We ran r2SCAN+rVV10 on the reaction La-O + HCl → La-Cl + H-O of one molecule with one La-O bond in amorphous LaAlO3 (at one 2.6 Å bond picked for a low product, with the attacked La bonded to 7 O, and the leaving O to 4 La at angles of 97°, 113° and 126° to the bond, before the molecule comes) (remark: a learned potential made the glass) and found that its partial charge of the attacked lanthanum from Bader analysis is 2.19 e and its AIM charge on the departing oxygen atom is -1.37 e.

When the reaction La-O + CH3OH → La-OCH3 + H-O of one molecule with one La-O bond in La<sub>2</sub>O<sub>3</sub> in the amorphous state (isolated glass, no molecule, typical La–O bond 2.48 Å, attacked La with 7 O, leaving O bonded to 4 La, angles to the bond 93°, 98° and 103°) is calculated with r2SCAN+rVV10 (remark: a learned potential made the glass), the partial charge of the attacked lanthanum from Bader analysis is 2.07 e and the AIM charge on the departing oxygen atom is -1.40 e.